Simulation summary

ordered HfS1.2Se0.8 [P3m1, No. 156], under biaxial strain of -1% in the (0001) plane by PBE+D3(BJ) => volume 22 Å³ per atom
MgRu2ScY4 [R-3m, No. 166] by LDA => calculated band gap 0.0 eV
LaO4Ta [P4/mmm, No. 123], in the LuTaO4 lattice by rSCAN => calculated smallest direct gap 2.043 eV
Na3ScAs2 [Cmmm] by PBEsol => volume 29 Å³ per atom
ordered Ba0.5Sr0.5ZrO3 [Pmm2, No. 25], ε_[010] = -1.5%, uniaxial by PBE => calculated band gap 3.3 eV
ordered W0.75Mo0.25S0.75Se1.25 [P3m1, No. 156], ε_[11-20] = -3%, uniaxial by PBE+D3(BJ) => calculated band gap 0.4 eV
NSc3Y [Pm-3m, No. 221] by MACE-MPA-0 (machine-learned potential) => volume 20 Å³ per atom
Nb2W2As3P5 [Cm] by TPSS (remark: doubtful: the average over energy may be far from the value at the Fermi level itself, and can even change the other way) => density of states within about 0.4 eV of the Fermi level 0.296 states/eV per atom